Calculated properties

## wurtzite AlN with Sc on 41.7% of the cation sites, (0001) film at -3% biaxial strain, one quasi-random Al28Sc20N48 cell, lowest unconstrained path found for polarization reversal in 48 formula units
r2SCAN results
remark: not checked against measurements
energy barrier for polarization reversal: 62.3 meV per formula unit

## Sc-substituted polar orthorhombic HfO2 with Sc on 18.8% of cation sites and 4.69% of the O sites vacant to compensate it, all stresses relaxed to zero, one SQS model Hf26Sc6O61, homogeneous (not domain-wall) switching with polar and spacer layers swapped
PBEsol results
remark: not checked against measurements; the polar phase is strongly distorted; a more distorted form of the stress-free polar phase is lower
energy barrier for polarization reversal: 47.0 meV per formula unit
relative energy of the reversed state (initial state = 0, dopants not redistributed): 46.0 meV per formula unit
½ΔP on switching, c-axis component: 38.2 μC cm⁻²

## polar orthorhombic (Pca21) ZrO2 with Ca on 3.12% of the cation sites and compensating vacancies on 1.56% of the O sites, stress-free, one quasi-random Zr31CaO63 cell, uniform polarization reversal with oxygen crossing the cation planes, through Pbcm
PBEsol results
remark: not checked against measurements
energy barrier for polarization reversal: 135.8 meV per formula unit
relative energy of the reversed state (initial state = 0, dopants not redistributed): -0.1 meV per formula unit
½ΔP on switching, c-axis component: 65.2 μC cm⁻²

## w-GaN with 25% Sc on the cation sublattice, ordered as complete columns parallel to c, no applied stress, Ga36Sc12N48 supercell, polarization reversed uniformly by way of the layered hexagonal phase
LDA results
remark: not checked against measurements
energy barrier for polarization reversal: 262.0 meV per formula unit
relative energy of the reversed state (initial state = 0, dopants not redistributed): -0.1 meV per formula unit

## polar orthorhombic (Pca21) HfO2 with Mg on 3.12% of the cation sites and compensating vacancies on 1.56% of the O sites, (111) film at -1% biaxial strain, one quasi-random Hf31MgO63 cell, uniform polarization reversal with the polar and spacer layers swapping roles
PBEsol results
remark: not checked against measurements; another path to the same state is lower
energy barrier for polarization reversal: 77.6 meV per formula unit

## wz-Al0.75Sc0.25N with a cation-site Y concentration of 8.33%, cell relaxed to zero stress, single Al32Sc12Y4N48 SQS, all units switched together via the layered hexagonal phase
r2SCAN+rVV10 results
remark: not checked against measurements
energy barrier for polarization reversal: 124.5 meV per formula unit
relative energy of the reversed state (initial state = 0, dopants not redistributed): 14.6 meV per formula unit

## Gd,Nb-codoped polar orthorhombic ZrO2 (Pca2₁) with 12.5% Gd and 12.5% Nb on the cation sites, all stresses relaxed to zero, one SQS model Zr24Gd4Nb4O64, homogeneous (not domain-wall) switching with polar and spacer layers swapped
HSE06 on r2SCAN+rVV10 geometries results
remark: not checked against measurements
energy barrier for polarization reversal: 14.2 meV per formula unit

## wz-GaN with a cation-site La concentration of 8.33%, (0001) thin film, +1% epitaxial strain, one Ga44La4N48 SQS supercell, lowest unconstrained path found for ferroelectric switching of 48 f.u.
LDA results
remark: not checked against measurements
energy barrier for polarization reversal: 86.4 meV per formula unit

## polar orthorhombic (Pca21) HfO2 with uncompensated vacancies on 1.56% of the O sites, (111) film at +2% biaxial strain, Hf32O63 cell, uniform polarization reversal with the polar and spacer layers swapping roles
r2SCAN+rVV10 results
remark: not checked against measurements; another path to the same state is lower
energy barrier for polarization reversal: 75.1 meV per formula unit

## Ca-substituted polar orthorhombic ZrO2 with Ca on 3.12% of cation sites and 1.56% of the O sites vacant to compensate it, biaxially strained (-3%) (001) film, single Zr31CaO63 SQS, coherent polarization reversal through the tetragonal structure
r2SCAN results
remark: not checked against measurements
energy barrier for polarization reversal: 37.4 meV per formula unit
relative energy of the reversed state (initial state = 0, dopants not redistributed): 20.1 meV per formula unit
½ΔP on switching, c-axis component: 56.6 μC cm⁻²

## Sc-substituted polar orthorhombic Hf0.5Zr0.5O2 with Sc on 6.25% of cation sites and 1.56% of the O sites vacant to compensate it, (111) thin film, +3% epitaxial strain, one Hf15Zr15Sc2O63 SQS supercell, lowest unconstrained path found for ferroelectric switching of 32 f.u.
r2SCAN+rVV10 results
remark: not checked against measurements
energy barrier for polarization reversal: 14.3 meV per formula unit

## cerium-doped Hf0.5Zr0.5O2 in the polar Pca2_1 phase, Ce on 12.5% of cation sites, 0 GPa, one Hf14Zr14Ce4O64 quasirandom supercell, spatially uniform +P to −P switching, cross-plane oxygen motion through Pbcm
PBEsol results
remark: not checked against measurements
energy barrier for polarization reversal: 148.8 meV per formula unit
relative energy of the reversed state (initial state = 0, dopants not redistributed): 0.2 meV per formula unit
½ΔP on switching, c-axis component: 71.1 μC cm⁻²

## Ca-Hf co-doped wurtzite GaN with 4.17% Ca and 4.17% Hf on the cation sites, zero stress, one Ga44Ca2Hf2N48 SQS supercell, best unconstrained minimum-energy path found for switching 48 f.u.
r2SCAN+rVV10 results
remark: not checked against measurements
energy barrier for polarization reversal: 107.8 meV per formula unit

## GaN in the B4 (wurtzite) structure, (0001) film, +2% biaxial strain, homogeneous polarization switching via the h-BN-like structure
r2SCAN results
remark: not checked against measurements
energy barrier for polarization reversal: 486.4 meV per formula unit

## B-substituted polar orthorhombic HfO2 with B on 6.25% of cation sites and 1.56% of the O sites vacant to compensate it, all stresses relaxed to zero, one SQS model Hf30B2O63, homogeneous (not domain-wall) switching with polar and spacer layers swapped
HSE06 on r2SCAN+rVV10 geometries results
remark: not checked against measurements; the band's highest image may be no saddle; may be too low, as this method's own top may lie elsewhere; another path to the same state is lower
energy barrier for polarization reversal: 48.5 meV per formula unit

## In,Nb-codoped polar orthorhombic HfO2 (Pca2₁) with 3.12% In and 3.12% Nb on the cation sites, all stresses relaxed to zero, one SQS model Hf30InNbO64, homogeneous (not domain-wall) switching with polar and spacer layers swapped
LDA results
remark: not checked against measurements
energy barrier for polarization reversal: 123.9 meV per formula unit
relative energy of the reversed state (initial state = 0, dopants not redistributed): -0.2 meV per formula unit
½ΔP on switching, c-axis component: 56.8 μC cm⁻²